At the r2SCAN+D3(BJ) level, tetragonal CoFe3S4 in I-42m, no. 121 shows an atomic volume of 16 Å³ per atom.